Compound & Space group & Case & Method & Remark & Result \\
\hline
monoclinic SnPt$_3$Se$_8$ (tin platinum selenide) & #12 & neutral Se vacancy defect (site 3 of 4), 24-atom supercell & rVV10 & doubtful: it relaxed to a cell whose proportions differ from the given one's by over 8% & electronic DOS in a window of about ±0.4 eV centered on the Fermi energy 0.341 states/eV per atom \\
trigonal ordered W$_{0.25}$Mo$_{0.75}$Fe$_2$ & #156 & neutral Fe vacancy defect (site 1 of 4), 36-atom supercell, elemental reference states & DFT-r2SCAN & - & defect formation energy 1.68 eV \\
tetragonal InLi$_2$SbSe$_4$ & #119 & - & DFT-r2SCAN & - & formation energy -0.82 eV per atom \\
tetragonal LaCoNiP$_2$ (lanthanum cobalt nickel phosphide) & #119 & (100)-oriented surface, 7.6-Å-thick slab & PET-OMat-S (machine-learned potential) & - & specific surface energy 1.03 J m⁻² \\
orthorhombic Sr-Cd-Zn-Ag compound SrCd$_6$Zn$_2$Ag$_2$ & #38 & - & optB86b-vdW & - & electronic DOS in a window of about ±0.4 eV centered on the Fermi energy 0.387 states/eV per atom \\
hexagonal Cr-Ir compound CrIr$_2$ & #189 & neutral Ir-on-Cr antisite (site 2 of 2), 27-atom supercell & DFT-HSE06 & - & electronic DOS in a window of about ±0.4 eV centered on the Fermi energy 0.683 states/eV per atom \\
La2Au & Pnma & (001) surface, 4.7 Å film & r²SCAN+SOC & - & electronic DOS in a window of about ±0.2 eV centered on the Fermi energy 1.532 states/eV per atom \\
monoclinic NbWPd$_2$Si$_2$ (niobium tungsten palladium silicide) & #11 & (010)-oriented surface, 7.4-Å-thick slab & TM & doubtful: it includes the strain energy of another functional's geometry & specific surface energy 2.67 J m⁻² \\